Simulation summary

crystal & symmetry & theory & result \\
\hline
Nb2ZrN2(10-10) surface & P6_3/mmc & PBEsol & surface energy 2.2 J/m² \\
Cs2PbCdO4 & I-4 & derived from G0W0@HSE06 & widening of HSE06's gap by G0W0 0.86 eV \\
TiCF7 & P2_1/c & r2SCAN+U+rVV10 & energy of formation -2.8 eV per atom \\
Ba2Sr3O5 & Immm & r²SCAN & volume 19 Å³ per atom \\